DFT results

* reaction Al(Me-amd)Cl* → AlCl* + Me-amd* on Al/Cu-terminated η2-CuAl(001) (axes b < c < a), Me-amd: N,N'-dimethylacetamidinate: RPBE//rev-vdW-DF2 (remark: this method puts whole depositions too far uphill) reaction energy for separately adsorbed reactants and products 0.23 eV